DFT results

Pd4InSn in C2/m, #12 was studied in r²SCAN, where its unscreened Drude plasma energy equals 7.17 eV, its smallest principal Drude plasma energy ħω_p equals 6.99 eV, its plasmonic quality factor −ε1/ε2 at 633 nm equals 0.76, its absorptance averaged over the solar spectrum in the opaque limit equals 30 %, its visible light transmission (VLT) through a 10 nm film equals 43 % and its hyperbolic window width equals 0.00 eV.

Within r²SCAN, Y3PdGa3Ge2 in P-62m is found to have a reflectance at 450 nm of 54 %, a reflectance at 550 nm of 50 %, a reflectance at 633 nm of 54 % and a reflectance at 650 nm of 53 %.

Within r²SCAN, HfNi2Zn in Fm-3m is found to have an unscreened Drude plasma energy of 5.24 eV, a lowest volume plasmon energy Ep of 14.77 eV, an absorptance averaged over the solar spectrum in the opaque limit of 40 %, a visible light transmission (VLT) through a 10 nm film of 29 % and an average interband dielectric loss factor ε″ over the 800–2500 nm band of 35.

Sc6GaS5 in C2/m was studied in r²SCAN, where its formation enthalpy equals -1.87 eV per atom.

The 193Ir Mössbauer spectrum of Ir in R-3m, #166 was studied in r²SCAN, where its mean isomer shift δ with respect to metallic iridium equals -0.03 mm/s.

YCoGa6 in P4/mmm, #123 was studied in r²SCAN, where its density of states at the Fermi level equals 0.32 per eV per atom.

RbLiNbF6 in P-31c was studied in HSE06, where its computed Eg (direct) equals 2.44 eV.

alluaudite Na2Fe3(PO4)3 was studied in r2SCAN+U shifted to the HSE06 gap, where its RI (long-wavelength limit) equals 2.06, its electronic dielectric constant equals 4.23, its index of refraction n for 589 nm light equals 1.61, its optical anisotropy Δn in the long-wavelength limit equals 0.478, its optical birefringence at 589 nm equals 0.306 and its photon energy at which the direct absorption coefficient reaches 1 μm⁻¹ equals 1.10 eV.

Within r²SCAN, Ta3Fe2Ru in P4/mmm, #123 is found to have a relative change in magnetic moment per unit volumetric strain, (dM/M)/(dV/V) of 2.13 and a B of 232 GPa.

Within r²SCAN, MnRhGa in P63/mmc, #194 is found to have a V/N of 14.2 Å³/atom.

Within r²SCAN, Pd6CuSn in P4/mmm, #123 is found to have a bulk modulus B of 172 GPa.

ThTiO4 in I41/amd, #141 was studied in r²SCAN, where its ΔE_hull equals 33 meV atom⁻¹, its cohesive energy Ec equals 7.39 eV per atom, its D_calc equals 6.38 g/cm3 and its formation energy with SOC equals -3.727 eV per atom.

Within HSE06, RbCuNpSe3 in Cmcm, #63 is found to have a computed band gap of 1.89 eV.

Within r²SCAN, Y6CoAu2 in P21/c, #14 is found to have a V/N of 27.0 Å³/atom.

Zr4InC2P in P-6m2, #187 was studied in r²SCAN, where its ε2^inter(3 eV) equals 12 and its ε2^inter(5 eV) equals 10.

Within r2SCAN+SOC, Cs2MgBr3Cl in Immm, #71 is found to have an energy separation of the spin-split valence bands of 0.00 meV, a valence-band spin-splitting strength αv of 0.00 eV Å, a CB spin splitting of 0.00 meV and a spin-splitting coefficient α for conduction electrons of 0.00 eV Å.